Computed values

Compound & System & Method & Remark & Result \\
\hline
Al(N(CH3)2)3 adsorbed on Al-terminated RuAl(100) precovered with 6.2 CO per nm² & 1.61 nm² cell & r2SCAN+rVV10//rev-vdW-DF2 & the same calculation in rev-vdW-DF2 missed its lab check on clean surfaces; an adsorbed state may be short-lived & adsorption energy (negative if bound) -0.70 eV \\
adsorbed H2 on the rhodium (211) surface already bearing 2.2 methylcyclopentadienyl groups per square nanometer & cell cross-section 1.78 nm^2 & rev-vdW-DF2 & this method missed its lab check on clean surfaces; an adsorbed state may be short-lived; it may split as it lands & adsorption energy (negative if bound) -0.41 eV \\
CH2CNH/Pt(111) & - & optB88-vdW//rev-vdW-DF2 & the same calculation in rev-vdW-DF2 missed its lab check & adsorption energy (negative if bound) -1.90 eV; formation energy (against CH4(g), NH3(g) and H2(g)) 2.33 eV \\
Si2H6 on Mo(110) with 3.6 preadsorbed Br atoms per nm² & cell cross-section 1.12 nm^2 & RPBE//rev-vdW-DF2 & the same calculation in rev-vdW-DF2 missed its lab check on clean surfaces; an adsorbate has partly split; it may split as it lands & adsorption energy (negative if bound) -2.55 eV \\
IrF6(ads) on CH3-precovered Ir(211) with a CH3 areal density of 6.4 × 10^14 cm⁻² & cell cross-section 1.09 nm^2 & RPBE//rev-vdW-DF2 & the same calculation in rev-vdW-DF2 missed its lab check on clean surfaces & adsorption energy (negative if bound) -0.65 eV \\
CH3* on Al-terminated Al3Ti(110) precovered by N(CH3)2* at 3.6 nm⁻² & cell cross-section 1.4 nm^2 & RPBE//rev-vdW-DF2 & the same calculation in rev-vdW-DF2 missed its lab check on clean surfaces & adsorption energy (negative if bound) -1.46 eV; change in adsorption energy from the clean surface (positive if weaker) 0.15 eV \\
AlClI2 adsorbed on Al/Cu-terminated η2-CuAl(001) (axes b < c < a) & - & rev-vdW-DF2 & this method missed its lab check & adsorption energy (negative if bound) -2.44 eV; formation energy (against Al(s), HCl(g), HI(g) and H2(g)) -5.24 eV \\
CoCp2 adsorbed on bare Ni(111) & adsorbed as the whole molecule, 1.20 per square nanometre & r2SCAN+rVV10 & this method missed its lab check; partly dissociated, with a bond stretched by over 18% & adsorption energy (negative if bound) -2.30 eV \\
MgCp2 adsorbed on bare InP(110) & adsorbed as the whole molecule, 0.68 per square nanometre & rev-vdW-DF2//r2SCAN+rVV10 & the same calculation in r2SCAN+rVV10 missed its lab check; partly dissociated, with a bond stretched by over 18% & adsorption energy (negative if bound) -1.02 eV \\
SiH3N(CH3)2 adsorbed on Si-terminated IrSi(011) (axes b < a < c) precovered with 2.5 CH2CHCH2 per nm² & cell cross-section 1.57 nm^2 & r2SCAN+rVV10//rev-vdW-DF2 & the same calculation in rev-vdW-DF2 missed its lab check on clean surfaces; the layer rearranges into a higher form than its reference, and a lower one may exist; it may split as it lands & adsorption energy (negative if bound) -0.53 eV \\
Al(CH3)2Cl adsorbed on Al-terminated γ-TiAl(110) precovered with 3.7 CH3CH(CH3)O per nm² & cell cross-section 1.37 nm^2 & optB88-vdW//rev-vdW-DF2 & the same calculation in rev-vdW-DF2 missed its lab check on clean surfaces; an adsorbed state may be short-lived; the search may have missed a lower arrangement of the layer & adsorption energy (negative if bound) -0.64 eV \\
HCOOH-adsorbed hydroxylated wurtzite ZnO(0001) slab with 5.6 bridging OH/nm² & adsorbed as the whole molecule, 0.92 per square nanometre & ωB97M-V//r2SCAN+rVV10 & not checked against measurements; the slab has an unscreened polarization field; at best metastable, as a reacted form is lower in r2SCAN+rVV10; a bond of the surface opens & adsorption energy (negative if bound) -1.36 eV \\
N2O adsorbed on Ge(100)-(2×1), with one OH and one H on each dimer, and every OH on the same side of the row & coverage 0.78 per nm², intact & HSE06-D3//r2SCAN+rVV10 & not checked against measurements; at best metastable, as a reacted form is lower in r2SCAN+rVV10 & adsorption energy (negative if bound) -0.28 eV \\
Rh(CH2CHCH2)(CO)2 adsorbed on Si-terminated MnP-type RhSi(011) (axes b < a < c) precovered with 7.6 CH3 per nm² & cell cross-section 1.58 nm^2 & RPBE//rev-vdW-DF2 & the same calculation in rev-vdW-DF2 missed its lab check on clean surfaces; the layer rearranges into a higher form than its reference, and a lower one may exist; the search may have missed a lower arrangement of the layer & adsorption energy (negative if bound) 2.60 eV; change in adsorption energy from the clean surface (positive if weaker) 3.63 eV \\
HCl adsorbed on N-precovered (5.4 nm⁻²) Si-terminated CoSi2(111) & cell cross-section 1.12 nm^2 & optB88-vdW//rev-vdW-DF2 & the same calculation in rev-vdW-DF2 missed its lab check on clean surfaces; the surface itself rearranges; the layer rearranges into a lower form than its reference; an adsorbed state may be short-lived; only a state on top of the layer, and a chemisorbed one may have been missed; may include a further rebuilding of the surface; the layer is metastable & adsorption energy (negative if bound) -0.26 eV \\
adsorbed Br atom on the Al-terminated Al3Ta(110) surface precovered with 2.9 I atoms/nm² & cell cross-section 1.4 nm^2 & optB88-vdW//rev-vdW-DF2 & the same calculation in rev-vdW-DF2 missed its lab check on clean surfaces & adsorption energy (negative if bound) -3.21 eV; change in adsorption energy from the clean surface (positive if weaker) 0.22 eV \\
acetylacetone (enol) adsorbed on bare α-Al2O3(1-102) & adsorbed as the whole molecule, 0.82 per square nanometre & rev-vdW-DF2//r2SCAN+rVV10 & at best metastable, as a reacted form is lower in r2SCAN+rVV10 & adsorption energy (negative if bound) -1.81 eV \\
WCl5 adsorbed on bare β-Si3N4(0001) & coverage 0.67 per nm², intact & RPBE-D3//r2SCAN+rVV10 & not checked against measurements; partly dissociated, with a bond stretched by over 18%; the surface is metastable, as it has a lower form & adsorption energy (negative if bound) -4.58 eV \\
AlI3 adsorbed on Al/Sc-terminated Al3Sc(111) precovered with 2.5 (MeCp) per nm² & cell cross-section 2.03 nm^2 & rev-vdW-DF2 & this method missed its lab check on clean surfaces; the surface itself rearranges; it may split as it lands; may include a further rebuilding of the surface & adsorption energy (negative if bound) -1.61 eV \\
MoCl5-adsorbed slab of hydroxylated β-Ga2O3(010) with 5.8 terminal OH and 5.8 bridging OH per nm² & adsorbed as the whole molecule, 0.73 per square nanometre & ωB97M-V//r2SCAN+rVV10 & not checked against measurements; at best metastable, as a reacted form is lower in r2SCAN+rVV10; a bond of the surface opens & adsorption energy (negative if bound) -2.44 eV \\
SiH4/(CH3)3CN-covered tetragonal MoSi2(112) (Si-terminated, 2.4 (CH3)3CN/nm²) & cell cross-section 1.65 nm^2 & r2SCAN+rVV10//rev-vdW-DF2 & the same calculation in rev-vdW-DF2 missed its lab check on clean surfaces & adsorption energy (negative if bound) -0.26 eV \\
TiBr4 adsorbate on TiN(111) capped with a saturated NH layer in place of the next N layer & adsorbed as the whole molecule, 1.08 per square nanometre & r2SCAN+rVV10 & not checked against measurements; an idealized termination & adsorption energy (negative if bound) -1.24 eV \\
Al(C2H5)3/Al-terminated θ-CuAl2(001) with 2.2 hfac nm⁻² preadsorbed & 1.83 nm² cell, hfac: hexafluoroacetylacetonate & r2SCAN+rVV10//rev-vdW-DF2 & the same calculation in rev-vdW-DF2 missed its lab check on clean surfaces; the layer rearranges into a lower form than its reference; the search may have missed a lower arrangement of the layer & adsorption energy (negative if bound) -0.76 eV \\
H2 adsorbed on Si-terminated Mo3Si(110) precovered with 14.8 Si per nm² & 1.35 nm² cell & rev-vdW-DF2 & this method missed its lab check on clean surfaces; the layer has a lower arrangement that the search missed & adsorption energy (negative if bound) -0.07 eV \\
Ni(CO)4 adsorbed on the mixed nickel/silicon-terminated (111) face of NiSi already covered with 4.3 iodine atoms per square nanometer & cell cross-section 1.16 nm^2 & optB88-vdW//rev-vdW-DF2 & the same calculation in rev-vdW-DF2 missed its lab check on clean surfaces & adsorption energy (negative if bound) -0.52 eV \\
Co(acac)2 adsorbed on Co/Si-terminated CoSi(100) precovered with 5.1 CH3 per nm² & 1.56 nm² cell, acac: acetylacetonate & RPBE//rev-vdW-DF2 & the same calculation in rev-vdW-DF2 missed its lab check on clean surfaces & adsorption energy (negative if bound) 0.32 eV \\
RuCp2 adsorbed on GaN(10-10), with one OH on each top Ga and one H on each top N & adsorbed as the whole molecule, 1.01 per square nanometre & HSE06-D3//r2SCAN+rVV10 & not checked against measurements & adsorption energy (negative if bound) -0.63 eV \\
ZnEt2 adsorbed on bare Nb(110) & adsorbed as the whole molecule, 0.81 per square nanometre & rev-vdW-DF2 & the same calculation in r2SCAN+rVV10 missed its lab check; at best metastable, as a reacted form is lower in r2SCAN+rVV10 & adsorption energy (negative if bound) -1.49 eV \\
WF6 adsorbed on bare tetragonal SrTiO3(001), SrO-ended & coverage 0.83 per nm², intact & RPBE-D3//r2SCAN+rVV10 & not checked against measurements; the real surface's reconstruction is left out & adsorption energy (negative if bound) -3.79 eV \\
SiHCl3 adsorbed on Si-terminated NbSi2(10-12) precovered with 11.7 F per nm² & 1.53 nm² cell & rev-vdW-DF2 & this method missed its lab check on clean surfaces; the surface itself rearranges; the layer rearranges into a lower form than its reference; may include a further rebuilding of the surface & adsorption energy (negative if bound) -0.36 eV \\
NH3 adsorbed on the mixed aluminum/cobalt-terminated (110) face of CoAl already covered with 6.6 Al(CH3) species per square nanometer & cell cross-section 0.91 nm^2 & optB88-vdW//rev-vdW-DF2 & the same calculation in rev-vdW-DF2 missed its lab check on clean surfaces & adsorption energy (negative if bound) -0.41 eV; change in adsorption energy from the clean surface (positive if weaker) 0.51 eV \\
H2 adsorbed on Ru(0001) precovered with 3.1 Me-amd per nm² & 1.59 nm² cell, Me-amd: N,N'-dimethylacetamidinate & rev-vdW-DF2 & this method missed its lab check on clean surfaces; an adsorbed state may be short-lived & adsorption energy (negative if bound) -0.35 eV \\